Compound	Space group	Theory	Formation energy [eV per atom]
Ba2RhAs	P2_1/m	r²SCAN+rVV10	-0.84
EuPd2Cu3	P6/mmm	DFT-r2SCAN	-0.36
Ta2NbMn3	P4/mmm	DFT-r2SCAN	-0.08
YNi6Si4	P-6m2	DFT-r2SCAN	-0.68
BaFePuO6	P-31c	r²SCAN+U	-2.48
C15H16INO3	P2_1	r²SCAN+rVV10	-0.18
YCoB4	I4/mmm	DFT-r2SCAN	-0.59
Y2FeSn4	Amm2	DFT-r2SCAN	-0.43
anti-Th3P4-type Yb4As3	-	DFT-r2SCAN	-1.51
Zr4Pd3Au	Pm	DFT-r2SCAN	-0.64
Mg7Zn3	P6_3mc	DFT-r2SCAN	-0.03
Rb2KDyF6	P21/c	DFT-r2SCAN	-3.59
Sb4O5F2	P2_1	r²SCAN+rVV10	-1.68
CrFe4Rh5	P4/mmm	DFT-r2SCAN	-0.19
Y3MgO	Pm-3m	DFT-r2SCAN	-1.31
CsYPuBr6	P-31c	r²SCAN+rVV10	-2.00
Pd12GaSn3	P4/mmm	DFT-r2SCAN	-0.48
Li6NClF2	C2/m	DFT-r2SCAN	-1.79
ScCu2Zn5	Immm	DFT-r2SCAN	-0.18
HoB6 (holmium hexaboride)	Pm-3m	DFT-r2SCAN	-0.45
Ba4Pt3Ag	Pmm2	DFT-r2SCAN	-0.72
Yb3Ir4Ge13	Pm-3n	DFT-r2SCAN	-0.47
Ca3SnI2	Immm	r²SCAN+rVV10	-1.25
Ca4AuIn	C2/c	DFT-r2SCAN	-0.50